Calculations on CuSn5O6 (space group Cm) (at 10 GPa) with DFT-LDA yield a volume of 14 Å³ per atom.
With PBE+D3(BJ), we obtain for In1 P1 (-1.5% biaxial strain parallel to (001)) a computed smallest direct gap of 0.578 eV. Experimentally, unstrained In1 P1 (sphalerite, F-43m) has a band gap of 1.35 eV (at Γ).
With GGA-PBE, we obtain for antifluorite Mg<sub>2</sub>Sn (at p = 1 GPa) a lattice constant a of 6.758 Å, a density of 3.601 g/cm³, a mean distance to the nearest neighbour of 2.926 Å, a shortest distance from Mg to its first shell of neighbours of 2.926 Å, a longest distance from Mg to its first shell of neighbours of 2.926 Å and a change in volume of -2.299 %. Measurements on Mg2Sn (Fm-3m) at ambient pressure find a = 6.765 Å (300 K). Measurements on Mg2Sn (cubic, Fm-3m) at ambient pressure find a density of 3.5 g/cm³.
Calculations on tetragonal F4 K1 Mn1 Rb1 (space group I4mm, tetragonal) (+3% biaxial strain parallel to (100)) with GGA-PBE yield an electron effective mass of 0.52 electron masses.
With r²SCAN, we obtain for cubic Li1 Lu2 Pt1 (space group Fm-3m, cubic) a computed band gap of 0.0 eV.
Calculations on cubic Co1 Cu1 Nb6 (space group Pm-3, cubic) (uniaxial [001] strain of +1.6%) with revTPSS yield a computed band gap of 0.0 eV.
With PET-OMAD-S (machine-learned potential), we obtain for GeSi8C (space group Imm2) (remark: without LO-TO splitting) a highest zone-center phonon of 570 cm⁻¹.
With GGA-PBEsol, we obtain for wurtzite AlSb (space group P63mc) a lowest optical phonon at the zone centre (negative if imaginary) of 43.83 cm⁻¹.